crystal & space group & system & method & remark & result \\
\hline
HF* on Al-terminated D0₂₃ (tI16) ZrAl$_3$(110) & - & - & RPBE//rev-vdW-DF2 & the same calculation in rev-vdW-DF2 missed its lab check; some starts fell apart, so it may be short-lived & adsorption energy (negative if bound) -0.08 eV \\
gaseous GeMeCl3 & - & name: trichloro(methyl)germane & binary-encounter-Bethe (BEB) theory on G0W0 levels//ωB97X-D3(BJ) & not checked against measurements & electron-impact ionization rate coefficient (Maxwellian electrons, kT = 2 eV) 2.5e-16 m³/s; electron-impact ionization rate coefficient (Maxwellian electrons, kT = 3 eV) 2.6e-15 m³/s; electron-impact ionization rate coefficient (Maxwellian electrons, kT = 5 eV) 2e-14 m³/s; electron-impact ionization rate coefficient (Maxwellian electrons, kT = 10 eV) 1.1e-13 m³/s \\
hydrogen-passivated germanium (001) surface with 2×1 periodicity & - & reaction H(g) + H* → H2(g) (abstraction by a radical) at a surface Sn atom next to Ge, 2.56 nm² supercell & HSE06-D3(BJ)//r2SCAN+rVV10 with a ωB97M-V cluster correction & not checked against measurements & reaction energy (from the separated reactants to the separated products) -1.75 eV; reaction energy (from the separated reactants to the adsorbed products, before desorption) -1.77 eV; desorption energy of the gaseous product 0.02 eV \\
monoclinic B$_4$C & Cm & Bi$_{\mathrm{C}}$ center, site 2a, first coordination shell 6 × B, average site–B distance 1.74 Å & hybrid DFT (HSE06) & spin-orbit coupling matters here, and is left out; the host's gap may be too narrow; this method missed its lab check & transition level above valence band (+1/-1) 2.85 eV; transition level below conduction band (+1/-1) 0.95 eV \\
interstitial O near the interface of amorphous La2O3 on amorphous SiO2 & - & 4.4 Å into the amorphous La2O3 from interface 1, bonded to 2 La + 1 Si at charge +2, bonded to 2 La + 1 Si at charge -2 & TASK & one site in one model; a metastable level in HSE06; includes a wider rearrangement of the stack; the defect moves or rebonds away from this site; its depth differs with its charge; the same calculation in HSE06 missed its lab check & transition level above valence band of amorphous La2O3 (-1/-2) 0.46 eV \\
amorphous indium gallium oxide with an atomic In:Ga ratio of 3:1 & - & O atom (bonded to 3 In and 1 Ga; 2.85 Å from the defect) at an O vacancy holding one H (charge +1; as H on metal; the missing O was bonded to 3 In; nearest metals In at 2.2 Å, In at 2.5 Å, In at 2.6 Å, In at 2.8 Å and Ga at 3.0 Å) & LAK on r2SCAN geometries & such values missed their lab check; a learned potential made the glass & quadrupole coupling C_Q of ¹⁷O -1.74 MHz \\
cubic CdSe & F$\bar{4}$3m & (1 0 0) facet, Se atom 0.28 Å below the topmost atom on the Cd-terminated side of a relaxed 18.4 Å thick (1×1) slab, other side Se-terminated, cleaved between planes 1.53 Å apart & DFT (r2SCAN) & may depend on the slab's thickness & outward displacement from the bulk site 0.33 Å; lateral displacement from the bulk site 0.05 Å; Bader charge -0.79 e; shortest Se-Cd distance 2.743 Å; atomic magnetic moment 0.00 μB \\
4H-SiC & P63mc & Hg on Si's site, 4H polytype, charge -1, spin 1/2, on the hexagonal site of Si, about C1 symmetry, nucleus: Hg with 4 C at 2.15 to 2.22 Å, part of the defect, 2.22 Å from the atom with the most spin & PBEsol on HSE06 geometries & - & net spin on the atom (in its Voronoi cell) 0.110 electrons \\